DFT results

Q: What does HSE06 give for C2 Ca1 O6 Sr1 in Pmc2₁?
A: The computed least direct gap is 6.37 eV.

Q: What does HSE06 give for hexagonal antiperovskite Ba₃BiN?
A: The computed least direct gap is 1.45 eV and the computed band gap with spin-orbit coupling is 1.02 eV.

Q: What does HSE06 give for Ca1 F4 Hg1 in P4/mmm?
A: The computed least direct gap is 4.49 eV.

Q: What does HSE06 give for Ba2HgS3 in Pnma?
A: The computed least direct gap is 2.33 eV and the computed band gap with spin-orbit coupling is 2.30 eV.